Simulation summary

r²SCAN gives Ca2MgPd3Al4 (P-4m2, #115) a CIE L* of 90, a CIE 1976 a* coordinate of -2, a b* coordinate in CIELAB colour space of 13 and a chroma (C*ab) of 13. r²SCAN gives VCrB (Cmcm, #63) (remark: With all its spins parallel, the crystal lies 55 meV per spin above this order in r2SCAN, which is far less than in the model. So its spins don't follow the model, and none of these values can be relied on) a mean atomic spin moment of vanadium including its induced spin density of 0.62 Bohr magnetons and a mean atomic spin moment of chromium including its induced spin density of 1.76 Bohr magnetons. r²SCAN gives Mn2NiGe2 (Pmc2_1, #26) a net magnetization of 0.00 μB per atom. r2SCAN+rVV10 gives Rb2ThI5Cl (I4mm, #107) an enthalpy of formation of -1.70 eV/atom. r²SCAN predicts that ScMgAl4 (F-43m, #216) has an average volume per atom of 18.2 Å³ per atom. r2SCAN+rVV10 predicts that LiPb2GaBr6 (R3, #146) has an average Bader volume of Li of 4.0 Å^3, an average Bader volume of Pb of 25.7 Å^3, an average Bader volume of Ga of 23.4 Å^3 and an average Bader volume of Br of 39.5 Å^3. r2SCAN with spin–orbit coupling gives FrCr3Se3 (P6_3/m, #176) an anisotropy constant K of -0.58 MJ/m³ and a magnetic anisotropy energy (MAE) of -0.23 meV per magnetic atom. r2SCAN+rVV10 gives C7H10N2O6 (C2/c, #15) a distance between the nearest hydrogen and nitrogen atoms of 1.02 angstrom, a distance between the nearest hydrogen and oxygen atoms of 1.02 angstrom, a distance between the nearest carbon and hydrogen atoms of 1.09 angstrom and a distance between the nearest carbon and oxygen atoms of 1.22 angstrom. r²SCAN gives La3Al2RhO9 (P-3m1, #164) an enthalpy of formation of -3.17 eV/atom. r²SCAN gives Ca2Ni3Ga2 (C2/m) a distance between the nearest nickel and gallium atoms of 2.36 angstrom and a distance between the nearest calcium and nickel atoms of 2.87 angstrom. r²SCAN gives La4RhPt (P21/m) a distance between the nearest lanthanum and rhodium atoms of 2.72 angstrom and a distance between the nearest lanthanum and platinum atoms of 2.91 angstrom. HSE06 predicts that FrK3S2 (Pmc2_1, #26) has a theoretical VBM–CBM gap of 3.09 eV. HSE06 gives Na3VSi4O11·H2O (P-1, #2) a maximum absolute local magnetic moment on V (atomic-sphere integration) of 1.55 Bohr magnetons. r²SCAN gives Ti4Nb3Mo4 (C2/m) a real part of the dielectric function at 633 nm of -5.1 and an ε2 at 633 nm of 24. r2SCAN+rVV10 gives ordered Ba0.25Sr0.75S (Cmmm, #65) a Ba-site Vzz of 1.51 ×10²¹ V/m², an asymmetry parameter η of the Ba EFG tensor of 0.83, a magnitude of the Ba quadrupole coupling constant of 8.63 MHz and a highest pure quadrupole resonance frequency of barium of 4.79 MHz. r²SCAN gives Ti2V2Co (I4/mmm, #139) an average Bader charge of Ti of 1.05 e, an average Bader charge of V of -0.30 e and an average Bader charge of Co of -1.50 e. r2SCAN+U predicts that MnZrO3 (P6_3cm, #185) has an average Bader volume of Mn of 11.1 Å^3, an average Bader volume of Zr of 10.1 Å^3 and an average Bader volume of O of 13.3 Å^3. r²SCAN predicts that Rb3Li2ScF9 (P-3m1, #164) has a theoretical VBM–CBM gap of 0.00 eV. r²SCAN gives LaMg3Pt (P2_1/m, #11) an electronic density of states at the Fermi level N(EF) of 0.46 per eV per atom. r²SCAN predicts that FeRu2Rh9 (P4/mmm, #123) has a bulk resistivity times mean free path along the axis where the product is largest of 13.0 ×10⁻¹⁶ Ω m². r2SCAN+rVV10 gives C13H15ClO (P-1, #2) an O-site Vzz of -17.6 ×10²¹ V/m², an asymmetry parameter η of the O EFG tensor of 0.22, a magnitude of the O quadrupole coupling constant of 10.9 MHz, a highest pure quadrupole resonance frequency of oxygen of 3.24 MHz, a Cl-site Vzz of 34.7 ×10²¹ V/m² and an asymmetry parameter η of the Cl EFG tensor of 0.16. r²SCAN predicts that cubic perovskite CsCaF3 (Pm-3m) has an average Bader charge of Cs of 0.90 e, an average Bader charge of Ca of 1.67 e and an average Bader charge of F of -0.86 e. r²SCAN predicts that Sr2RhSbO6 (P2_1/c, #14) has a modulus of rigidity of 74.1 GPa, a Young's modulus of elasticity of 193 GPa, a Poisson's ratio ν of 0.31, a theoretical density of 6.54 g/cm3, a hydrostatic bulk modulus of 166 GPa and a universal elastic anisotropy index of 0.17. r2SCAN+rVV10 predicts that V4S9Br4 (P4/nmm, #129) has a hull distance of 0.0 meV per atom, an E_coh per atom of 4.03 eV/atom and a theoretical density of 3.22 g/cm3. r²SCAN predicts that Ti3Ni3PdAs4 (Pm) has a distance between the nearest nickel and arsenic atoms of 2.31 angstrom, a distance between the nearest palladium and arsenic atoms of 2.45 angstrom and a distance between the nearest titanium and arsenic atoms of 2.49 angstrom. HSE06 gives CuScSnS3 (Cmcm, #63) a theoretical direct gap Eg^dir of 2.18 eV, a theoretical fundamental gap including spin–orbit effects of 1.54 eV and a theoretical SOC-corrected minimum direct gap of 2.17 eV. r2SCAN+rVV10 gives BaSrIn2Cl6 (R3) an electron effective mass for density of states calculations of 3.1 m0, an effective density of states in the conduction band at room temperature of 1.4e+20 per cm³, an energy separation to the next conduction band of 0.18 eV, a hole effective mass of 2.1 m0, a valence band DOS mass of 2.5 m0 and a Nv at room temperature of 9.8e+19 per cm³. r²SCAN gives Mg7InGa5 (Imm2) a plasma frequency of 5.83 eV, a Fermi velocity vF (rms) of 8.28 ×10⁵ m/s, a ρ0 × λ of 12.9 ×10⁻¹⁶ Ω m², a smallest intraband plasma frequency of 4.53 eV, a largest principal value of ωp of 6.65 eV and a resistivity–mean free path product along the best axis of 10.6 ×10⁻¹⁶ Ω m². r²SCAN predicts that NbMn2Pt9 (P4/mmm, #123) has a theoretical fundamental gap including spin–orbit effects of 0.00 eV. r²SCAN gives La2Pt4Al5 (Fmmm) a lanthanum 5d density of states at the Fermi energy per eV per lanthanum atom of 0.44, a lanthanum 4f density of states at the Fermi energy per eV per lanthanum atom of 0.070, a platinum 5d density of states at the Fermi energy per eV per platinum atom of 0.19 and an aluminum 3p density of states at the Fermi energy per eV per aluminum atom of 0.29. r2SCAN+rVV10 predicts that MnSn5Se6 (C2/m) has an energy offset ΔE to the next same-spin valence band of 0.06 eV. r²SCAN gives K3Tl3ZrO8 (R-3m) a K-site Vzz of -4.01 ×10²¹ V/m², an asymmetry parameter η of the K EFG tensor of 0.58, a magnitude of the K quadrupole coupling constant of 5.84 MHz, a highest pure quadrupole resonance frequency of potassium of 3.08 MHz, a Tl-site Vzz of 14.4 ×10²¹ V/m² and an asymmetry parameter η of the Tl EFG tensor of 0.13.